{"formula": "cubic IrNiZnZr", "sg": "F-43m", "xc": "r2SCAN", "volume [Å³/atom]": 15}
{"formula": "MAX-phase AlCHf2", "xc": "HSE06", "lowest optical phonon at the zone centre (negative if imaginary) [cm⁻¹]": 54.64}
{"formula": "orthorhombic Cu2S2Se2SiZn", "sg": "Fmm2", "xc": "M06-HF", "theoretical band gap [eV]": 7.5}
{"formula": "tetragonal GaSc2Ti", "sg": "P4/mmm", "xc": "r2SCAN", "resistivity times mean free path, ρλ (in the basal plane) [10⁻¹⁶ Ω m²]": 9.558, "resistivity times mean free path, ρλ (along c) [10⁻¹⁶ Ω m²]": 24.59}
{"formula": "Pt4Al3Sn5", "sg": "P-43m", "xc": "r2SCAN-L", "volume [Å³/atom]": 21}
{"formula": "Ca3TaN3", "sg": "Cmcm", "xc": "PBEsol", "elastic Debye temperature [K]": 403.6}
{"formula": "orthorhombic BHg2KS2Se2", "sg": "Pmn2_1", "xc": "WC", "remark": "doubtful", "density of states within about 0.4 eV of the Fermi level [states/eV per atom]": 0.114}
{"formula": "tetragonal ordered In0.5Ga0.5Te", "sg": "P4/mmm", "xc": "AM05", "density of states within about 0.2 eV of the Fermi level [states/eV per atom]": 0.455, "mean Fermi velocity [10⁵ m/s]": 7.921}
{"formula": "rhombohedral BeCs4P2", "sg": "R-3m", "xc": "PBEsol", "formation energy [eV/atom]": -0.4}
{"formula": "orthorhombic BaCO3 (barium carbonate)", "sg": "Ama2", "case": "keeping the SrCO3 lattice", "xc": "HSE06", "remark": "doubtful: a control may not isolate what it is meant to, or may not be quite as described", "theoretical band gap [eV]": 6.0}
{"formula": "rhombohedral AlBP2", "sg": "R3m", "case": "under 2 GPa pressure", "xc": "PBEsol", "lowest optical phonon at the zone centre (negative if imaginary) [cm⁻¹]": 124.5, "mean lattice thermal conductivity at 300 K [W/(m K)]": 66.63, "lattice thermal conductivity across the c axis at 300 K [W/(m K)]": 68.55, "lattice thermal conductivity along the c axis at 300 K [W/(m K)]": 62.78, "mean lattice thermal conductivity at 300 K with a single isotope of each element [W/(m K)]": 67.61}
{"formula": "MgSnO3", "sg": "P21/m", "case": "-2.4% uniaxial strain along [010]", "xc": "LDA", "volume [Å³/atom]": 13}
{"formula": "orthorhombic ordered Ba0.5Sr1.5CoPdN", "sg": "Fmmm", "case": "(010)-plane biaxial strain: +0.5%", "xc": "PET-MAD-S 1.6 (machine-learned potential)", "volume [Å³/atom]": 21}
{"formula": "tetragonal AlHg3La", "sg": "I4mm", "case": "(001)-plane biaxial strain: -1%", "xc": "v2-sregTM", "density of states within about 0.2 eV of the Fermi level [states/eV per atom]": 0.421}
{"formula": "rhombohedral Cl6OsTl", "sg": "R-3m", "xc": "PBEsol", "hole mass (harmonic mean over directions) [m_e]": 0.908, "shear modulus (Hill average) [GPa]": 5.24, "Young's modulus (Hill average) [GPa]": 13.84, "elastic constant C11 [GPa]": 12.64, "elastic constant C12 [GPa]": 7.98, "elastic constant C13 [GPa]": 12.79}
{"formula": "rhombohedral SeTe2", "sg": "R3m", "case": "(0001)-plane biaxial strain: -2.4%", "xc": "PET-OMAD-S+D3(BJ) (machine-learned potential)", "mean lattice thermal conductivity at 300 K [W/(m K)]": 1.917, "lattice thermal conductivity across the c axis at 300 K [W/(m K)]": 2.051, "lattice thermal conductivity along the c axis at 300 K [W/(m K)]": 1.648, "mean lattice thermal conductivity at 300 K with a single isotope of each element [W/(m K)]": 1.936}
{"formula": "monoclinic As2BaBi", "sg": "C2/m", "xc": "r2SCAN", "remark": "doubtful: the gap is so narrow that the bands may be inverted", "electron effective mass [m_e]": 0.30}
{"formula": "tetragonal InKMg2S4", "sg": "I-42m", "xc": "r2SCAN+D4", "static dielectric constant": 8}
{"formula": "monoclinic HgPb3Te4", "sg": "Pm", "xc": "PBEsol", "electron effective mass [m_e]": 0.26}
{"formula": "monoclinic ordered Pb2CdSe1.5Te1.5", "sg": "Cm", "xc": "r2SCAN", "formation energy [eV/atom]": -0.5}
{"formula": "monoclinic Mg3S2Se4Zn3", "sg": "Cm", "case": "uniaxially strained by +2% along [010], zero transverse strain", "xc": "HSE06", "lowest optical phonon at the zone centre (negative if imaginary) [cm⁻¹]": 56.19}
{"formula": "MgCN2", "sg": "R-3m", "case": "-2% biaxial strain in the (0001) plane", "xc": "r2SCAN", "strain normal to the (0001) plane [%]": 0.591}
{"formula": "α-calcium fluoride", "case": "uniaxially strained by +1.5% along [110], zero transverse strain", "measured": "unstrained CaF2 (Fm-3m): band gap = 12.0 eV (298 K)", "xc": "CAM-B3LYP", "theoretical band gap [eV]": 12.5}
{"formula": "tetragonal yttrium dicarbide", "sg": "I4/mmm", "case": "(001)-plane biaxial strain: -1%", "xc": "r2SCAN", "remark": "without LO-TO splitting", "highest zone-center phonon [cm-1]": 1675}